Calculated properties

an adlayer of CO on Si-terminated IrSi(011) (axes b < a < c), 1.57 nm² cell
functional: r2SCAN+rVV10//rev-vdW-DF2
remark: not checked against measurements; the surface itself rearranges; at best metastable in rev-vdW-DF2; a forced packing, past saturation
ΔE_ads per adsorbate (mean, 15.3 nm^-2, negative = exothermic): -0.48 eV

PF3* on Ni/Si-terminated NiSi(111), surface cell area 1.16 nm²
functional: optB88-vdW//rev-vdW-DF2
remark: not checked against measurements
ΔE_ads per adsorbate (mean, 0.9 nm^-2, negative = exothermic): -0.81 eV
ΔE_ads per adsorbate (mean, 1.7 nm^-2, negative = exothermic): -0.80 eV
ΔE_ads per adsorbate (mean, 2.6 nm^-2, negative = exothermic): -0.81 eV
ΔE_ads per adsorbate (mean, 3.5 nm^-2, negative = exothermic): -0.76 eV
ΔE_ads per adsorbate (mean, 4.3 nm^-2, negative = exothermic): -0.67 eV
ΔE_ads per adsorbate (mean, 5.2 nm^-2, negative = exothermic): -0.52 eV

NH3/CoSi2(111) adlayer system with Si termination, surface cell area 1.12 nm²
functional: r2SCAN+rVV10//rev-vdW-DF2
remark: not checked against measurements
ΔE_ads per adsorbate (mean, 0.9 nm^-2, negative = exothermic): -1.08 eV
ΔE_ads per adsorbate (mean, 3.6 nm^-2, negative = exothermic): -0.65 eV

PF3-covered Pt(111), surface cell area 1.29 nm²
functional: optB88-vdW//rev-vdW-DF2
remark: a forced packing, past saturation
ΔE_ads per adsorbate (mean, 6.2 nm^-2, negative = exothermic): -1.16 eV
ΔE_ads per adsorbate (mean, 7.0 nm^-2, negative = exothermic): -0.87 eV

CH3 overlayer on θ-CuAl2(001) with Al termination, surface cell area 1.46 nm²
functional: rev-vdW-DF2
remark: not checked against measurements; the surface itself rearranges
ΔE_ads per adsorbate (mean, 4.1 nm^-2, negative = exothermic): -2.28 eV
ΔE_ads per adsorbate (mean, 6.8 nm^-2, negative = exothermic): -2.24 eV
ΔE_ads per adsorbate (mean, 8.9 nm^-2, negative = exothermic): -2.11 eV

adlayer of vtms on Cu(111), 0.9 nm² cell, vtms: vinyltrimethylsilane, SiC5H12
functional: RPBE//rev-vdW-DF2
remark: not checked against measurements; at best metastable in rev-vdW-DF2
ΔE_ads per adsorbate (mean, 3.3 nm^-2, negative = exothermic): 1.34 eV

CO/Al3Ti(110) adlayer system with Al termination, surface cell area 1.4 nm²
functional: RPBE//rev-vdW-DF2
remark: not checked against measurements
ΔE_ads per adsorbate (mean, 0.7 nm^-2, negative = exothermic): -0.80 eV
ΔE_ads per adsorbate (mean, 2.1 nm^-2, negative = exothermic): -0.74 eV
ΔE_ads per adsorbate (mean, 4.3 nm^-2, negative = exothermic): -0.62 eV

CH3-covered Mo(110), surface cell area 1.12 nm²
functional: rev-vdW-DF2
ΔE_ads per adsorbate (mean, 0.9 nm^-2, negative = exothermic): -2.68 eV
ΔE_ads per adsorbate (mean, 3.6 nm^-2, negative = exothermic): -2.69 eV
ΔE_ads per adsorbate (mean, 5.3 nm^-2, negative = exothermic): -2.60 eV
ΔE_ads per adsorbate (mean, 7.1 nm^-2, negative = exothermic): -2.43 eV
ΔE_ads per adsorbate (mean, 8.9 nm^-2, negative = exothermic): -2.25 eV
ΔE_ads per adsorbate (mean, 9.8 nm^-2, negative = exothermic): -2.12 eV

an adlayer of CH3 on Ru(10-11), 0.93 nm² cell
functional: RPBE//rev-vdW-DF2
ΔE_ads per adsorbate (mean, 10.8 nm^-2, negative = exothermic): -1.13 eV

layer of adsorbed CH3 on Si-terminated hexagonal MoSi2(10-11), surface cell area 1.07 nm²
functional: optB88-vdW//rev-vdW-DF2
remark: not checked against measurements; the surface itself rearranges; at best metastable in rev-vdW-DF2; may be far too high, as forms that rebuild the surface were set aside
ΔE_ads per adsorbate (mean, 13.1 nm^-2, negative = exothermic): -1.59 eV

NO/NiSi2(111) adlayer system with Si termination, surface cell area 1.15 nm²
functional: rev-vdW-DF2
remark: not checked against measurements; the surface itself rearranges
ΔE_ads per adsorbate (mean, 0.9 nm^-2, negative = exothermic): -1.63 eV
ΔE_ads per adsorbate (mean, 10.4 nm^-2, negative = exothermic): -2.00 eV
ΔE_ads per adsorbate (mean, 13.0 nm^-2, negative = exothermic): -1.64 eV

NH3 adlayer on the Ni-terminated δ-Ni2Si(100) surface (lattice parameters b < a < c), surface cell area 1.05 nm²
functional: optB88-vdW//rev-vdW-DF2
remark: not checked against measurements
ΔE_ads per adsorbate (mean, 1.0 nm^-2, negative = exothermic): -1.22 eV
ΔE_ads per adsorbate (mean, 1.9 nm^-2, negative = exothermic): -1.13 eV
ΔE_ads per adsorbate (mean, 2.9 nm^-2, negative = exothermic): -1.02 eV
ΔE_ads per adsorbate (mean, 3.8 nm^-2, negative = exothermic): -0.92 eV
ΔE_ads per adsorbate (mean, 4.8 nm^-2, negative = exothermic): -0.80 eV
ΔE_ads per adsorbate (mean, 5.7 nm^-2, negative = exothermic): -0.73 eV